Calculated properties

Calculations on ruthenium at the aluminum position (Ru_Al) in wurtzite aluminum nitride (charge +2, spin 1/2, about Cs symmetry, nucleus: Al with 4 N at 1.86 to 1.96 Å, 3.05 Å from the atom with the most spin, mean of 2 alike) with HSE (remark: the isotropic part lacks core polarization) yield an isotropic hyperfine parameter a for ²⁷Al of 4.25 MHz and an axial part b of the aluminum-27 hyperfine interaction (A∥ = A_iso + 2b) of 1.08 MHz.